Calculated properties

NiY2As2 in #194, (10-14) facet, NSP calculation by r²SCAN -> electron work function 3.48 eV